Compound; Theory; Atomic volume [Å^3/atom]
chalcopyrite ZnSnSb2; vdW-DF-C09; 32.0